Calculated properties

the Zr-Ir-Sn compound ZrIrSn [P-62m] was studied in MN15-L, where its electronic DOS in a window of about ±0.2 eV centered on the Fermi energy equals 0.191 states/eV per atom.
Within HSE06, the Co-Pt-Ni compound Co3PtNi2 [P2/m] (+2.25% uniaxial deformation along [010]) is found to have an electronic DOS in a window of about ±0.2 eV centered on the Fermi energy of 0.285 states/eV per atom, a spin polarization ratio near the Fermi energy of -31.82 % and a maximum local spin moment of 2.249 Bohr magnetons.